Simulation summary

[r²SCAN+rVV10] VS2 [P6_3mc]: current spin polarisation P = 46 %